1. LiSn4Se8 (R-3m), (02-21) surface: r²SCAN electron work function 4.9 eV
2. Ti3Ga (I4/mmm), (100) surface: r²SCAN electron work function 3.9 eV
3. Pd3Co2Fe (P4/mmm), (101) face: r²SCAN electron work function 4.5 eV
4. Zr3Sb (P42/n), (001) surface: PBEsol electron work function 3.9 eV